DFT results

With rev-vdW-DF2, we obtain for the band of the O-H stretch of hydrogen-bonded OH bonded to Si (one mode per cell) at the reacting site after the step O-HfCl(OH)2* + H2O → O-Hf(OH)3* + HCl (earlier: HfCl4 binds at O-H and loses Cl as HCl, then H2O replaces the grafted group's Cl with OH, releasing HCl (twice)) on (101) surface of α-cristobalite SiO2 with 4.9 Q³ silanols/nm² (cell area 1.6 nm²) (remark: not checked against measurements; the product may have lower forms) an infrared band strength per cell for out-of-plane polarisation of 190 km/mol. Calculations on the band of the rock of SiH3 bonded to Si (mixed with the motion of the slab's own bonds; 2 modes per cell) at the reacting site after the step SiH3CH3(g) → SiH3* + CH3* (at two bonded surface atoms (bare Si and bare Si)) on otherwise H-saturated Si(110) surface (cell area 1.3 nm²) with r2SCAN+rVV10 (remark: not checked against measurements; the product may have lower forms) yield an infrared band strength per cell for out-of-plane polarisation of 1.0 km/mol.